| crystal | symmetry | theory | result |
|---|---|---|---|
| MnAu4Zn3 | I4/mmm | r²SCAN | Mn-projected spin moment magnitude from a calculation with spin-orbit coupling 4.16 μ_B; total spin magnetic moment with spin-orbit coupling 4.34 μB per formula unit |
| MgY5S6 | C2/m, no. 12 | r²SCAN | stiffness matrix element C44 70.1 GPa; stiffness matrix element C55 73.5 GPa; stiffness matrix element C66 52.5 GPa; stiffness matrix element C15 -31.2 GPa; stiffness matrix element C25 30.8 GPa; stiffness matrix element C35 -1.3 GPa |
| Sn2Pd8Se | C2/m, no. 12 | r²SCAN | number of 4d electrons per palladium atom in filled states 9.3; palladium 4d band centre (filled states only, Fermi level at zero) -2.95 eV; number of 5s electrons per tin atom in filled states 1.3; tin 5s band centre (filled states only, Fermi level at zero) -8.27 eV; number of 5p electrons per tin atom in filled states 2.6; tin 5p band centre (filled states only, Fermi level at zero) -4.05 eV |
| beta-MnS | F-43m | r²SCAN | Bader volume averaged over Mn sites 13.8 Å3; Bader volume averaged over S sites 28.7 Å3 |